Computed values

Calculations on rhombohedral strontium silver lead chloride SrAg2PbCl6 (space group R-3, No. 148) with r2SCAN shifted to the HSE06 gap with spin–orbit coupling yield an optical absorption edge at 1 μm⁻¹ (direct transitions only) of 4.08 eV, a calculated absorption onset energy minus bandgap of 0.11 eV, an optical absorption edge at 10 μm⁻¹ (direct transitions only) of 4.11 eV, an absorption coefficient at 589 nm from direct transitions of 0.00 per μm and an ideal solar cell efficiency for a 0.5 μm thick absorber with direct absorption only of 0.0 %.
With r2SCAN shifted to the HSE06 gap, we obtain for AcMgH5 (space group Cmcm) an optical absorption edge at 1 μm⁻¹ (direct transitions only) of 3.36 eV, a calculated absorption onset energy minus bandgap of 0.65 eV, an optical absorption edge at 10 μm⁻¹ (direct transitions only) of 3.93 eV, an absorption coefficient at 589 nm from direct transitions of 0.00 per μm and an ideal solar cell efficiency for a 0.5 μm thick absorber with direct absorption only of 2.2 %.
With r2SCAN shifted to the HSE06 gap, we obtain for orthorhombic Li5NIBr (space group Imm2, No. 44) an optical absorption edge at 1 μm⁻¹ (direct transitions only) of 3.60 eV, a calculated absorption onset energy minus bandgap of 0.22 eV, an optical absorption edge at 10 μm⁻¹ (direct transitions only) of 4.04 eV, an absorption coefficient at 589 nm from direct transitions of 0.00 per μm and an ideal solar cell efficiency for a 0.5 μm thick absorber with direct absorption only of 0.8 %.
With r2SCAN+rVV10 shifted to the HSE06 gap, we obtain for orthorhombic CsN2H5S2O6 (space group P212121, No. 19) an optical absorption edge at 1 μm⁻¹ (direct transitions only) of 8.40 eV, a calculated absorption onset energy minus bandgap of 1.31 eV, an optical absorption edge at 10 μm⁻¹ (direct transitions only) of 9.18 eV, an absorption coefficient at 589 nm from direct transitions of 0.00 per μm and an ideal solar cell efficiency for a 0.5 μm thick absorber with direct absorption only of 0.0 %.
Calculations on Eu3NbO7 (space group P-1) with r2SCAN shifted to the HSE06 gap yield an optical absorption edge at 1 μm⁻¹ (direct transitions only) of 3.11 eV, a calculated absorption onset energy minus bandgap of 0.02 eV, an optical absorption edge at 10 μm⁻¹ (direct transitions only) of 3.14 eV, an absorption coefficient at 589 nm from direct transitions of 0.00 per μm and an ideal solar cell efficiency for a 0.5 μm thick absorber with direct absorption only of 3.3 %.
With r2SCAN shifted to the HSE06 gap, we obtain for KCd(NO2)3 (space group R3) an optical absorption edge at 1 μm⁻¹ (direct transitions only) of 4.16 eV, a calculated absorption onset energy minus bandgap of 0.02 eV, an optical absorption edge at 10 μm⁻¹ (direct transitions only) of 5.05 eV, an absorption coefficient at 589 nm from direct transitions of 0.00 per μm and an ideal solar cell efficiency for a 0.5 μm thick absorber with direct absorption only of 0.0 %.
Calculations on rhombohedral strontium silver manganese chloride SrAg2MnCl6 (space group R-3, No. 148) with r2SCAN+U+rVV10 shifted to the HSE06 gap yield an optical absorption edge at 1 μm⁻¹ (direct transitions only) of 5.23 eV, a calculated absorption onset energy minus bandgap of 0.72 eV, an optical absorption edge at 10 μm⁻¹ (direct transitions only) of 6.24 eV, an absorption coefficient at 589 nm from direct transitions of 0.00 per μm and an ideal solar cell efficiency for a 0.5 μm thick absorber with direct absorption only of 0.0 %.
With r2SCAN+rVV10 shifted to the HSE06 gap, we obtain for C7H7AgO3S (space group P21/c) an optical absorption edge at 1 μm⁻¹ (direct transitions only) of 5.08 eV, a calculated absorption onset energy minus bandgap of 0.35 eV, an optical absorption edge at 10 μm⁻¹ (direct transitions only) of 5.21 eV, an absorption coefficient at 589 nm from direct transitions of 0.00 per μm and an ideal solar cell efficiency for a 0.5 μm thick absorber with direct absorption only of 0.0 %.
Calculations on rhombohedral sodium indium iodide NaInI2 (space group R3m, No. 160) with r2SCAN+rVV10 shifted to the HSE06 gap yield an optical absorption edge at 1 μm⁻¹ (direct transitions only) of 3.25 eV, a calculated absorption onset energy minus bandgap of 0.59 eV, an optical absorption edge at 10 μm⁻¹ (direct transitions only) of 3.32 eV, an absorption coefficient at 589 nm from direct transitions of 0.00 per μm and an ideal solar cell efficiency for a 0.5 μm thick absorber with direct absorption only of 2.2 %.
Calculations on orthorhombic calcium lead sulfide Ca3PbS4 (space group Pmmm, No. 47) with r2SCAN shifted to the HSE06 gap yield an optical absorption edge at 1 μm⁻¹ (direct transitions only) of 2.86 eV, a calculated absorption onset energy minus bandgap of 0.19 eV, an optical absorption edge at 10 μm⁻¹ (direct transitions only) of 3.01 eV, an absorption coefficient at 589 nm from direct transitions of 0.00 per μm and an ideal solar cell efficiency for a 0.5 μm thick absorber with direct absorption only of 5.8 %.
With r2SCAN shifted to the HSE06 gap, we obtain for monoclinic Li6Br5Cl (space group C2/m, No. 12) an optical absorption edge at 1 μm⁻¹ (direct transitions only) of 6.34 eV, a calculated absorption onset energy minus bandgap of 0.06 eV, an optical absorption edge at 10 μm⁻¹ (direct transitions only) of 6.99 eV, an absorption coefficient at 589 nm from direct transitions of 0.00 per μm and an ideal solar cell efficiency for a 0.5 μm thick absorber with direct absorption only of 0.0 %.
With r2SCAN+U shifted to the HSE06 gap, we obtain for monoclinic gallium chromium molybdenum oxide Ga2CrMoO6 (space group C2/c, No. 15) an optical absorption edge at 1 μm⁻¹ (direct transitions only) of 3.31 eV, a calculated absorption onset energy minus bandgap of 0.49 eV, an optical absorption edge at 10 μm⁻¹ (direct transitions only) of 4.28 eV, an absorption coefficient at 589 nm from direct transitions of 0.00 per μm and an ideal solar cell efficiency for a 0.5 μm thick absorber with direct absorption only of 2.5 %.
Calculations on triclinic C14H11GdN2O11 (space group P-1, No. 2) with r2SCAN+rVV10 shifted to the HSE06 gap yield an optical absorption edge at 1 μm⁻¹ (direct transitions only) of 3.80 eV, a calculated absorption onset energy minus bandgap of 0.02 eV, an optical absorption edge at 10 μm⁻¹ (direct transitions only) of 3.86 eV, an absorption coefficient at 589 nm from direct transitions of 0.00 per μm and an ideal solar cell efficiency for a 0.5 μm thick absorber with direct absorption only of 0.3 %.
Calculations on Rh2(SeO3)3 (space group P63/m) with r2SCAN shifted to the HSE06 gap yield an optical absorption edge at 1 μm⁻¹ (direct transitions only) of 3.44 eV, a calculated absorption onset energy minus bandgap of 0.04 eV, an optical absorption edge at 10 μm⁻¹ (direct transitions only) of 3.67 eV, an absorption coefficient at 589 nm from direct transitions of 0.00 per μm and an ideal solar cell efficiency for a 0.5 μm thick absorber with direct absorption only of 1.5 %.
Calculations on tetragonal ReTeSCl4 (space group I-4, No. 82) with r2SCAN+rVV10 shifted to the HSE06 gap yield an optical absorption edge at 1 μm⁻¹ (direct transitions only) of 3.30 eV, a calculated absorption onset energy minus bandgap of 0.00 eV, an optical absorption edge at 10 μm⁻¹ (direct transitions only) of 3.33 eV, an absorption coefficient at 589 nm from direct transitions of 0.00 per μm and an ideal solar cell efficiency for a 0.5 μm thick absorber with direct absorption only of 2.3 %.
With r2SCAN shifted to the HSE06 gap, we obtain for tetragonal cesium osmium fluoride CsOsF8 (space group P4/nmm, No. 129) an optical absorption edge at 1 μm⁻¹ (direct transitions only) of 2.90 eV, a calculated absorption onset energy minus bandgap of 0.00 eV, an optical absorption edge at 10 μm⁻¹ (direct transitions only) of 4.69 eV, an absorption coefficient at 589 nm from direct transitions of 0.00 per μm and an ideal solar cell efficiency for a 0.5 μm thick absorber with direct absorption only of 1.2 %.